First-principles data

crystal; system; theory; remark; co-adsorption energy of both molecules before reaction (negative if bound) [eV]; reaction energy (from the separated reactants to the separated products) [eV]; reaction energy (from the separated reactants to the adsorbed products, before desorption) [eV]; desorption energy of both gaseous products [eV]
β-Si3N4(0001) surface with 6.0 Si-H and 6.0 NH groups per nm²; etch step (*N)2(*NH)SiH + HF(g) + HF(g) → (*N)2(*NH)SiF + HF(g) + H2(g) (HF replacing H, with a second HF as the proton's relay), A_cell = 1.50 nm²; RPBE//r²SCAN+rVV10; not checked against measurements; -0.53; -1.31; -1.41; 0.10